Computed values

* Pb2Sn2SSe3 in R-3m, neutral S-on-Se antisite (next to 3 Pb and 3 Sn), 32-atom cell, from the pure elements: rSCAN (remark: doubtful: it includes the strain energy of another functional's geometry) formation energy 0.01 eV
* tetragonal BaIn2Te4 in P4/nbm, neutral Te-site vacancy, 28-atom simulation cell, with respect to the elemental phases: r2SCAN formation energy 2.02 eV
* trigonal InGa2N2As in P3m1, neutral As on the In site (site 1 of 2), 48-atom simulation cell, with respect to the elemental phases: MACE-MPA-0+D3(BJ) (machine-learned potential) formation energy 1.98 eV
* MgWPd6 in P4/mmm, neutral Pd-on-W antisite, 32-atom cell, from the pure elements: r2SCAN+D3(BJ) (remark: doubtful: it includes the strain energy of another functional's geometry) formation energy -0.11 eV
* rhombohedral CaLaTi2O6 in R32, neutral Ti-site vacancy, 40-atom simulation cell, with respect to the elemental phases: HSE06 (remark: doubtful: it includes the strain energy of another functional's geometry) formation energy 2.39 eV
* orthorhombic Ba2AuCu in Amm2, neutral Au-site vacancy, 24-atom simulation cell, with respect to the elemental phases: PET-OMAD-S (machine-learned potential) formation energy 1.64 eV
* rhombohedral MgZn6O7 in R3m, neutral Zn-site vacancy (site 5 of 6), 42-atom simulation cell, with respect to the elemental phases: HSE06 (remark: doubtful: it includes the strain energy of another functional's geometry) formation energy 7.16 eV
* MgZn7S4Se4 in P3m1, neutral S vacancy (site 1 of 4), 48-atom cell, from the pure elements: PBEsol formation energy 3.81 eV
* cubic Zr4N in Pm-3m, neutral N-site vacancy, supercell of 40 atoms, under nitrogen-rich conditions: vdW-DF3-opt2 formation energy 4.28 eV
* SnGe3 in R3m, neutral Ge vacancy (site 3 of 6), 32-atom cell, Ge-rich: LDA (remark: doubtful: it includes the strain energy of another functional's geometry) formation energy 2.48 eV
* rhombohedral ordered Sb2S0.5Se0.5Te2 in R3m, neutral interstitial Se, 40-atom simulation cell, with respect to the elemental phases: HSE06+D3(BJ) (remark: doubtful: it includes the strain energy of another functional's geometry) formation energy 1.80 eV
* rhombohedral Sc4IrCo2 in R-3m, neutral Co on the Ir site, 28-atom simulation cell, with respect to the elemental phases: LDA (remark: doubtful: it includes the strain energy of another functional's geometry) formation energy 1.47 eV